Simulation summary

Mn$_{2}$MoO$_{6}$ (space group P4$_{2}$/mnm, #136) by r2SCAN+U → Mn local moment 3.20 Bohr magnetons, Mo local moment 0.62 Bohr magnetons
RbKNbF$_{6}$ (space group P-31c, #163) by r²SCAN → Nb local moment 0.48 Bohr magnetons
Rb$_{3}$Tl$_{3}$CrBr$_{8}$ (space group C2/m, #12) by r2SCAN+U+rVV10 → Cr local moment 3.62 Bohr magnetons
Cu$_{6}$AmO$_{8}$Cl (space group Fm-3m, #225) by r2SCAN+U → Am local moment 4.58 Bohr magnetons
BaMnNiAs$_{2}$ (space group I-4m2, #119) by r²SCAN → Mn local moment 3.57 Bohr magnetons, Ni local moment -0.52 Bohr magnetons, As local moment -0.12 Bohr magnetons
Ba5AuP (space group P21/m) by r2SCAN+rVV10 → Au local moment 0.06 Bohr magnetons
Ni$_{2}$GaO$_{4}$ (space group Fd-3m, #227) by r2SCAN+U → Ni local moment 1.48 Bohr magnetons
RbCd(SO$_{4}$)$_{2}$ (space group P-3, #147) by r²SCAN → Cd local moment 0.04 Bohr magnetons